Computed values

Q: What does DFT (PBE) give for TaMo (Pm-3m)?
A: The density of states within about 0.2 eV of the Fermi energy is 0.631 states/eV per atom, the ⟨v_F⟩ is 7.514 10⁵ m/s, the modulus of rigidity (Hill average) is 80.56 GPa, the Hill Young's modulus E_H is 216.6 GPa, the elastic stiffness coefficient c11 is 379.4 GPa and the elastic stiffness coefficient c12 is 157.5 GPa.

Q: What does DFT (r2SCAN) give for hexagonal ZnAgN (P6_3/mmc, hexagonal)?
A: The density of states within about 0.2 eV of the Fermi energy is 0.098 states/eV per atom.